Calculated properties

At the r²SCAN level, CsCl-type ScSb shows an unscreened plasma frequency of 4.14 eV, a Fermi-surface rms average of v_F of 4.70 ×10⁵ m/s and a ρλ of 15.2 ×10⁻¹⁶ Ω m².
According to r²SCAN, Ti₃Te (P2₁/m) has an unscreened plasma frequency of 2.08 eV, a Fermi-surface rms average of v_F of 2.24 ×10⁵ m/s, a ρλ of 26.5 ×10⁻¹⁶ Ω m², a plasma frequency along the direction where it is lowest of 1.56 eV, a maximum plasma frequency of 2.40 eV and a ρλ product along the best axis of 20.2 ×10⁻¹⁶ Ω m².
At the r²SCAN level, TaRuZn (Cmcm) shows an unscreened plasma frequency of 5.00 eV, a Fermi-surface rms average of v_F of 6.48 ×10⁵ m/s, a ρλ of 13.7 ×10⁻¹⁶ Ω m², a plasma frequency along the direction where it is lowest of 3.20 eV, a maximum plasma frequency of 6.29 eV and a ρλ product along the best axis of 9.51 ×10⁻¹⁶ Ω m².
According to r²SCAN, HfCo5B2 (Immm) has an unscreened plasma frequency of 3.38 eV, a Fermi-surface rms average of v_F of 2.83 ×10⁵ m/s, a ρλ of 14.2 ×10⁻¹⁶ Ω m², a plasma frequency along the direction where it is lowest of 2.93 eV, a maximum plasma frequency of 3.60 eV and a ρλ product along the best axis of 12.2 ×10⁻¹⁶ Ω m².
At the r²SCAN level, Mg₃Ca₇ (C2/m) shows an unscreened plasma frequency of 3.26 eV, a Fermi-surface rms average of v_F of 3.58 ×10⁵ m/s, a ρλ of 18.4 ×10⁻¹⁶ Ω m², a plasma frequency along the direction where it is lowest of 2.89 eV, a maximum plasma frequency of 3.48 eV and a ρλ product along the best axis of 16.7 ×10⁻¹⁶ Ω m².
According to r²SCAN, BiAu₁₀Ba (Pmmm) has an unscreened plasma frequency of 3.86 eV, a Fermi-surface rms average of v_F of 6.23 ×10⁵ m/s, a ρλ of 22.1 ×10⁻¹⁶ Ω m², a plasma frequency along the direction where it is lowest of 3.39 eV, a maximum plasma frequency of 4.65 eV and a ρλ product along the best axis of 16.0 ×10⁻¹⁶ Ω m².
At the r²SCAN level, Ga₅Rh₆Mn (Cmmm) shows an unscreened plasma frequency of 4.09 eV, a Fermi-surface rms average of v_F of 7.10 ×10⁵ m/s, a ρλ of 22.8 ×10⁻¹⁶ Ω m², a plasma frequency along the direction where it is lowest of 3.72 eV, a maximum plasma frequency of 4.47 eV and a ρλ product along the best axis of 18.9 ×10⁻¹⁶ Ω m².
According to r²SCAN+rVV10, CuNb2Se4 (P3m1) has an unscreened plasma frequency of 2.26 eV, a Fermi-surface rms average of v_F of 3.05 ×10⁵ m/s, a ρλ of 30.4 ×10⁻¹⁶ Ω m², a plasma frequency along the direction where it is lowest of 0.55 eV, a maximum plasma frequency of 2.74 eV and a ρλ product along the best axis of 20.8 ×10⁻¹⁶ Ω m².
According to r²SCAN+rVV10, La₂PBr₂ (P3̄m1) has an unscreened plasma frequency of 2.88 eV, a Fermi-surface rms average of v_F of 5.56 ×10⁵ m/s, a ρλ of 33.2 ×10⁻¹⁶ Ω m², a plasma frequency along the direction where it is lowest of 0.48 eV, a maximum plasma frequency of 3.51 eV and a ρλ product along the best axis of 22.4 ×10⁻¹⁶ Ω m².
At the r²SCAN level, Co₂Sc₇Te₂ (Imm2) shows an unscreened plasma frequency of 1.18 eV, a Fermi-surface rms average of v_F of 1.36 ×10⁵ m/s, a ρλ of 53.0 ×10⁻¹⁶ Ω m², a plasma frequency along the direction where it is lowest of 0.42 eV, a maximum plasma frequency of 1.90 eV and a ρλ product along the best axis of 21.2 ×10⁻¹⁶ Ω m².
According to r²SCAN, Sc4RuIr2 (R-3m) has an unscreened plasma frequency of 2.67 eV, a Fermi-surface rms average of v_F of 3.26 ×10⁵ m/s, a ρλ of 24.0 ×10⁻¹⁶ Ω m², a plasma frequency along the direction where it is lowest of 2.66 eV, a maximum plasma frequency of 2.68 eV and a ρλ product along the best axis of 23.7 ×10⁻¹⁶ Ω m².
At the r²SCAN level, GaPd₄Ba₂Sb₃ (P4̄m2) shows an unscreened plasma frequency of 4.06 eV, a Fermi-surface rms average of v_F of 5.19 ×10⁵ m/s, a ρλ of 16.4 ×10⁻¹⁶ Ω m², a plasma frequency along the direction where it is lowest of 2.57 eV, a maximum plasma frequency of 4.63 eV and a ρλ product along the best axis of 12.7 ×10⁻¹⁶ Ω m².